Computed values

Calculations on a neutral vacant N site (site 3 of 5) in C2N5Nb6W (space group P1, #1) (28-atom simulation cell, with respect to the elemental phases) with hybrid DFT (HSE06) (remark: doubtful: it includes the strain energy of another functional's geometry) yield a defect formation enthalpy ΔHf of 3.9 eV.

With DFT (r2SCAN), we obtain for a neutral Si interstitial in IrPtSi (space group F-43m) (48-atom cell, from the pure elements) (remark: doubtful) a defect formation enthalpy ΔHf of 0.3 eV.

Calculations on a neutral vacant O site (next to 2 Hf and 1 Sn) in Hf2O6SnSr (space group R3, #146) (30-atom simulation cell, with respect to the elemental phases) with SCAN+rVV10 (remark: doubtful: it includes the strain energy of another functional's geometry) yield a defect formation enthalpy ΔHf of 5.8 eV.

Calculations on a neutral Al-on-La antisite in La3VAlS7 (space group P63) (24-atom cell, from the pure elements) with DFT (r2SCAN) (remark: not the ground state) yield a defect formation enthalpy ΔHf of 4.8 eV.

With DFT (PBEsol), we obtain for neutral interstitial B in BH3Na (space group P-1, #2) (60-atom simulation cell, with respect to the elemental phases) a defect formation enthalpy ΔHf of 3.1 eV.

Calculations on a neutral vacant Cu site (site 2 of 2) in Cu3La4O4S4 (space group Fmm2, #42) (30-atom simulation cell, with respect to the elemental phases) with MACE-MPA-0 (machine-learned potential) yield a defect formation enthalpy ΔHf of 1.0 eV.

With N12, we obtain for a neutral vacant Nb site (site 4 of 4) in AsNb6P7Ta2 (space group Amm2, #38) (32-atom simulation cell, with respect to the elemental phases) a defect formation enthalpy ΔHf of 4.9 eV.

Calculations on a neutral vacant La site in In5LaRu (space group P4/mmm, #123) (28-atom simulation cell, with respect to the elemental phases) with hybrid DFT (HSE06) (remark: doubtful: it includes the strain energy of another functional's geometry) yield a defect formation enthalpy ΔHf of 3.7 eV.